At the PBE+D3 level, 2H-aluminium phosphide(11-20) (11.6 Å thick layer) (remark: doubtful: it includes the strain energy of another functional's geometry) shows an E_surf of 1.03 J m-2.
According to PET-MAD-S 1.6+D3(BJ) (machine-learned potential), the (100) surface of Al2SeS in Pmn21 (9.4 Å film) has an E_surf of 0.80 J m-2.